Computed values

| Formula | Space group | System | Functional | Remark | Result |
|---|---|---|---|---|---|
| RbScTe₂ | P6₃/mmc, #194 | V_Sc⁰ center, supercell of 32 atoms | TM | doubtful: the moment doesn't fit the electron count, so bands are partly filled on this k-mesh | M_tot per cell 1.151 μ_B; maximum local spin moment 0.099 μ_B |
| KLaO₂ | P6₃/mmc, #194 | Sr_K center, substitution level 1/8 | r²SCAN+D3(BJ)-ATM | doubtful | M_tot per cell 0.000 μ_B; maximum local spin moment 0.000 μ_B |
| Cu3AsS4 | P-43m | Co substituting for Cu, 1 in 12 | HSE06 | doubtful | M_tot per cell 3.014 μ_B |
| BaCuO6I | P312 | S substituting for O, 16.7% S | r2SCAN | - | M_tot per cell 2 μ_B; maximum local spin moment 0.905 μ_B |